crystal	space group	system	functional	computed band gap [eV]
PbCd4Se5	Imm2, #44	-	HSE06	1.93
Ni3AuSn2	P6/mmm, #191	-	HSE06	0.00
W4Pd	Fmmm, #69	-	r²SCAN	0.00
AuCuBr6	R-3, #148	-	PBEsol	0.00
AlBP2	Pmn21	-	GW (G₀W₀@r2SCAN)	1.45
Y2Se2Te	Immm, #71	-	HSE06	2.24
Cd3HgS3Te	R3m, #160	-	HSE06	1.19
SnSiO4	Cmmm	+4.5% shear strain between [001] and [010]	PBEsol	2.05
VPd2Au	P4/mmm, #123	+0.75% uniaxial strain parallel to [100]	LDA	0.00
KYSSe	R3m	-	r²SCAN	2.46
IrSF	P3m1, #156	-	evGW0@r2SCAN	2.68
Rh3Pd3Zn3InGa2	Cmm2	at 8 GPa	rMS-RPBEl	0.00
CsInBr2	R-3m, #166	-	r²SCAN	2.85
NaBrF2	P6_3/mmc, #194	-1% uniaxial strain parallel to [0001]	HSE06	3.24
Ba3SrZn2As2Sb2	Pm, #6	-	HSE06	1.01
In2STe2	Cm, #8	-	HSE06	1.88
KNaAg2Te2	P-3m1, #164	-	r2SCANh	1.44
Ba2Cu3P	Pmm2	on the lattice of Ba2Pd3P	HSE06	0.00
ordered Sn0.2Si0.8C	I-4m2, #119	-	HSE06	1.94
cubic potassium zinc fluoride	-	at 10 GPa	optB88-vdW	4.13
AuCd-type MoPt	-	shear strain of +2.4% between the [010] and [001] directions	PBEsol+SOC	0.00
Cs3RbAuI2Cl	Pm, #6	-	HSE06	4.03
Co2NiAl	P4/mmm	at 12 GPa	revTPSS	0.00
Pd2AgS3	P-3m1, #164	-	LMBJ	0.53